DFT results

Rb4BaV5O15 (C2/m) by PBE+U -> net spin moment 0.04 μ_B/atom
LiIn (Pm-3m) by PET-OMat-S (machine-learned potential) -> bulk modulus B 29 GPa [experimental value: bulk modulus 46 GPa (β-brass type, high-pressure phase, zero-pressure value from fit)]
Pb2ZrHfO6 (Cm) by DFT (PBE) -> bulk modulus B 124 GPa
Sr2HfZrO6 (I4/m) by DFT (PBE) (remark: doubtful: it includes the strain energy of another functional's geometry) -> formation enthalpy -3.29 eV atom⁻¹
NiAgCu2 (P-3m1) by DFT (PBEsol) (remark: without LO-TO splitting) -> highest Γ-point phonon frequency 272 cm⁻¹
KCO2 (Pbam) by revPBE -> calculated minimum direct energy gap 2.815 eV
AlBNAs (P-6m2) by PBE+D3(BJ) -> elastic stiffness c33 37.24 GPa, elastic stiffness c44 8.59 GPa, polycrystalline Poisson's ratio ν (Hill average) 0.260
hafnium ditelluride (P-3m1), -1.2% strain applied along the [0001] axis by rev-vdW-DF2 -> V/N 30.4 Å³/atom
Mn2NiAuBi2 (R3m) by PET-OMat-S (machine-learned potential) (remark: without LO-TO splitting) -> highest Γ-point phonon frequency 188 cm⁻¹
Pb2SnHfS6 (Amm2) by MACE-MPA-0 (machine-learned potential) (remark: doubtful: it relaxed to a cell whose proportions differ from the given one's by over 8%) -> formation enthalpy -0.65 eV atom⁻¹
BiGaO3 (I4/mcm) by MACE-MPA-0 (machine-learned potential) -> lowest zone-centre optic mode frequency (negative when imaginary) -177.5 cm⁻¹
Ba3ZrTi2O9 (Cmm2), +0.8% (100) biaxial strain by DFT (PBEsol) -> calculated energy gap 2.15 eV
Au2Bi (Fd-3m) by DFT (PBE) -> crystallographic density D_x 15.21 g cm⁻³, mean distance to the closest neighbouring atom 3.019 Å, lattice parameter a 8.075 Å, average distance from the Bi site to its 16 nearest neighbors 3.385 Å [experimental value: density 15.46 g/cm³ (maldonite, synthetic), a = 7.958 Å (maldonite (Cu2Mg type), 298 K, X-ray diffraction)]
Pb2STe (C2/m) by WC -> calculated energy gap 0.48 eV
HfF2I2 (Cmmm), at a pressure of 0.5 GPa by PBE+D3(BJ) -> lattice parameter a 4.130 Å, cell length b 17.75 Å, unit-cell edge length c 4.124 Å, crystallographic density D_x 5.166 g cm⁻³, mean distance to the closest neighbouring atom 2.329 Å, shortest center-to-vertex distance in the F coordination polyhedron 2.062 Å
Ba2TiSnO6 (P4/mmm) by DFT (PBE) -> ΔE relative to the Pmm2 configuration 3.962 meV/atom